alpha-Al2O3 in R-3c, wavelength: 193, thickness: 2000, diameter: 80, bias: 5, gap: HSE06, bands: semilocal, hole mobility: 3 by a device simulation on DFT inputs (remark: with an input set by hand) → mobility of holes in the photodiode 3.0 cm²/(V s)
Hg1 In2 O4 in Fd-3m, wavelength: 520, thickness: 2000, diameter: 50, bias: 3, gap: HSE06, bands: semilocal, hole mobility: 20 by a device simulation on DFT inputs (remark: with an input set by hand) → mobility of holes in the photodiode 20.0 cm²/(V s)
Ag2 O3 Te1 in P2<sub>1</sub>/c, wavelength: 355, thickness: 2000, diameter: 50, bias: 3, gap: HSE06, bands: semilocal, electron mobility: 40 by AMSET (on r²SCAN's bands) (remark: with an input set by hand) → mobility of holes in the photodiode 1.7 cm²/(V s)
Ca2 Ge3 O8 in C2/m, wavelength: 193, thickness: 2000, diameter: 80, bias: 5, gap: HSE06, bands: semilocal, electron mobility: 50 by AMSET (on r²SCAN's bands) (remark: with an input set by hand) → mobility of holes in the photodiode 4.0 cm²/(V s)
HfSi2O6 in C2/c, wavelength: 248, thickness: 2000, diameter: 80, bias: 5, gap: HSE06, bands: semilocal, hole mobility: 29 by a device simulation on DFT inputs (remark: with an input set by hand) → mobility of holes in the photodiode 29.0 cm²/(V s)
Al1 Ge1 O3 in P-31m, wavelength: 213, thickness: 1200, diameter: 40, bias: 3, gap: HSE06, bands: semilocal, electron mobility: 60 by AMSET (on r²SCAN's bands) (remark: with an input set by hand) → mobility of holes in the photodiode 66.4 cm²/(V s)